First-principles data

[rVV10] Zr₄S₃Se₂Te₃ [P3m1, trigonal], on the lattice of Mo4S3Se2Te3: average DOS within approximately ±0.4 eV of the Fermi level = 0.659 states/eV per atom
[DFT (PBEsol)] Y₄Ti₄Pb₃Ge [I4mm, tetragonal]: average DOS within approximately ±0.4 eV of the Fermi level = 1.080 states/eV per atom, spin polarisation in the vicinity of the Fermi level = -4.86 %, highest spin magnetic moment among all atomic sites = 0.262 Bohr magnetons
[DFT (LDA)] In2B4As3Sb3 [P3m1]: average DOS within approximately ±0.4 eV of the Fermi level = 0.125 states/eV per atom
[rVV10] IrSi₂ [Cmce, orthorhombic]: average DOS within approximately ±0.4 eV of the Fermi level = 0.285 states/eV per atom
[hybrid DFT (HSE06)] SrMo2Ge2C [P4/mmm]: average DOS within approximately ±0.4 eV of the Fermi level = 0.288 states/eV per atom, maximum zone-centre phonon frequency ω_max of the modelled cell = 717.1 1/cm
[DFT (LDA)] Au₃Cu₅ [Cmmm, orthorhombic]: average DOS within approximately ±0.4 eV of the Fermi level = 0.288 states/eV per atom
[DFT (LDA)] Hf3ZrGe4Sb4 [I4mm], at 4 GPa: average DOS within approximately ±0.4 eV of the Fermi level = 0.317 states/eV per atom
[hybrid DFT (HSE06)] YCoGe [P4/nmm]: average DOS within approximately ±0.4 eV of the Fermi level = 0.306 states/eV per atom, maximum zone-centre phonon frequency ω_max of the modelled cell = 265.9 1/cm
[DFT (LDA)] MgZr₄Cu [P4/mmm, tetragonal]: average DOS within approximately ±0.4 eV of the Fermi level = 0.823 states/eV per atom
[vdW-DF2] Sc3Os2Au [P4/mmm]: average DOS within approximately ±0.4 eV of the Fermi level = 0.440 states/eV per atom
[DFT (PBEsol)] Ca₂Co₄Si₂GeSb [Amm2, orthorhombic]: average DOS within approximately ±0.4 eV of the Fermi level = 0.605 states/eV per atom, G_H = 65.92 GPa, E_VRH = 164.6 GPa, maximum zone-centre phonon frequency ω_max of the modelled cell = 401.6 1/cm, enthalpy of mixing ΔH_mix from the I4mm end members CaCo₂SiGe and CaCo₂SiSb = 9.275 meV atom⁻¹, ν (Hill average) = 0.248
[DFT (PBEsol)] Ca₂Pd₂Zn [C2/m, monoclinic]: average DOS within approximately ±0.4 eV of the Fermi level = 0.402 states/eV per atom